Simulation summary

r²SCAN predicts that a copper interstitial (Cu_i) in monoclinic HfO2 (charge +3, atom: O with 1 Cu at 1.83 Å and 3 Hf at 2.18 to 2.24 Å, 1.8 Å from the defect) has an O Bader charge q (ground state) of -1.16 e and a Bader charge difference Δq of O (defective minus pristine crystal) of 0.14 e.

r²SCAN on r²SCAN+rVV10 geometries predicts that an O atom (in C9H17N2O3Zr; bonded to C and O; accepting an H bond from O) of the adsorbed product of the step O-Zr(C5H5)(NMe2)2* + O3 → O-Zr(C5H5)(NMe2)(NMeCH2-OOOH)* (earlier: ZrCp(NMe2)3 binds at O-H and loses NMe2 as HNMe2) on silanol-terminated SiO2 (α-cristobalite, (101) face) with 4.9 single ≡Si–OH sites per nm² (surface coverage 0.61 nm⁻²) (remark: the product may have lower forms; less sure, as electrons probably drifted into a level that the hole pulls down) has a final-state partial charge on O from Bader analysis, including the charge of the core hole of -0.36 e and a ΔN_Bader of the adsorbate (core-hole state minus ground state, overestimates charge transfer) of 0.11.